When an In atom (bonded to 6 O at 2.12 to 2.31 Å) in amorphous In-Ga-O with In:Ga = 1:1 (melt-quench model no. 8, without defects) is calculated with r2SCAN (remark: such values missed their lab check, which had only other elements; a learned potential made the glass), the ¹¹⁵In quadrupole coupling C_Q (eQV_zz/h) is -205 MHz and the EFG tensor asymmetry is 0.62. We ran r2SCAN on an In atom (bonded to 5 O and 1 H; to 6 O without the defect; 2.05 Å from the defect) at interstitial H (charge -1; as H on metal; nearest metals In at 1.8 Å, In at 2.0 Å, In at 2.1 Å, Ga at 3.2 Å and In at 3.5 Å) in amorphous In-Ga-O with In:Ga = 2:1 (remark: such values missed their lab check, which had only other elements; a learned potential made the glass; usually not the lowest form at this charge) and found that its ¹¹⁵In quadrupole coupling C_Q (eQV_zz/h) is 319 MHz and its EFG tensor asymmetry is 0.87. When an In atom (bonded to 5 O and 1 H; to 6 O without the defect; 2.00 Å from the defect) at interstitial H (charge -1; as H on metal; nearest metals In at 1.9 Å, In at 2.0 Å, Zn at 2.7 Å, Ga at 2.9 Å and In at 3.4 Å) in a-InGaZnO (In:Ga:Zn = 3:1:1) is calculated with LAK on r²SCAN geometries (remark: such values missed their lab check, which had only other elements; a learned potential made the glass; usually not the lowest form at this charge), the ¹¹⁵In quadrupole coupling C_Q (eQV_zz/h) is 184 MHz. When an In atom (bonded to 6 O; 2.56 Å from the defect) at interstitial H (charge +1; as a hydroxyl; nearest metals Zn at 2.3 Å, In at 2.6 Å, In at 2.7 Å, In at 2.8 Å and In at 3.0 Å) in amorphous In-Zn-O with In:Zn = 2:1 is calculated with LAK on r²SCAN geometries (remark: such values missed their lab check, which had only other elements; a learned potential made the glass; the sign means little, as η is near 1), the ¹¹⁵In quadrupole coupling C_Q (eQV_zz/h) is -212 MHz. When an In atom (bonded to 5 O; to 6 O without the defect; 2.69 Å from the defect) at an O vacancy holding two H (charge +2; as one H on metal and a hydroxyl; the missing O was bonded to 2 In, 1 Ga and 1 Zn; nearest metals Zn at 1.8 Å, Ga at 1.9 Å, In at 2.8 Å, In at 2.8 Å and In at 3.2 Å) in a-InGaZnO (In:Ga:Zn = 3:2:1) is calculated with LAK on r²SCAN geometries (remark: such values missed their lab check, which had only other elements; a learned potential made the glass; the sign means little, as η is near 1), the ¹¹⁵In quadrupole coupling C_Q (eQV_zz/h) is -148 MHz. We ran r2SCAN on an In atom (with a share of the trapped electrons; neighbours O at 2.13, 2.16, 2.41 and 2.50 Å; nearest metal In at 2.92 Å; 2.57 Å from the defect) at interstitial H (charge -1; as a hydroxyl; nearest metals Ga at 2.4 Å, Ga at 2.5 Å, In at 2.6 Å, Ga at 2.7 Å and In at 2.9 Å) in a-InGaZnO (In:Ga:Zn = 2:3:1) (remark: such values missed their lab check, which had only other elements; a learned potential made the glass; it may ionize in a larger cell; metals trap two of the electrons, and in HSE06 such forms are almost never as stable as charge +1) and found that its ¹¹⁵In quadrupole coupling C_Q (eQV_zz/h) is 261 MHz and its EFG tensor asymmetry is 0.78. We ran HSE06 on r²SCAN geometries on an In atom (bonded to 5 O; 3.89 Å from the defect) at an O vacancy with one H 2.1 Å away (charge -1; as H on metal; the missing O was bonded to 3 In; the metals nearest to the vacant site are In at 1.7 Å, In at 1.8 Å, In at 2.2 Å, In at 3.6 Å and In at 3.9 Å) in amorphous In-Zn oxide (In:Zn = 5:1) (remark: such values missed their lab check, which had only other elements; a learned potential made the glass; the structure isn't a minimum in HSE06; metals trap two of the electrons, and in HSE06 such forms are almost never as stable as charge +1) and found that its ¹¹⁵In quadrupole coupling C_Q (eQV_zz/h) is -187 MHz. When an In atom (bonded to 6 O; 3.97 Å from the defect) at an O vacancy holding one H (charge +1; as H on metal; the missing O was bonded to 2 In and 1 Ga; nearest metals In at 1.8 Å, In at 2.2 Å, Ga at 2.8 Å, In at 3.2 Å and In at 3.6 Å) in amorphous In-Ga-Zn oxide (In:Ga:Zn = 10:1:1) is calculated with r2SCAN (remark: such values missed their lab check, which had only other elements; a learned potential made the glass), the ¹¹⁵In quadrupole coupling C_Q (eQV_zz/h) is -191 MHz and the EFG tensor asymmetry is 0.80. We ran LAK on r²SCAN geometries on an In atom (bonded to 6 O; 3.71 Å from the defect) at an O vacancy holding one H (charge +1; as H on metal; the missing O was bonded to 4 In; nearest metals In at 2.2 Å, In at 2.3 Å, In at 2.3 Å, In at 2.4 Å and In at 3.6 Å) in amorphous In-Ga-O with In:Ga = 3:1 (remark: such values missed their lab check, which had only other elements; a learned potential made the glass) and found that its ¹¹⁵In quadrupole coupling C_Q (eQV_zz/h) is 301 MHz.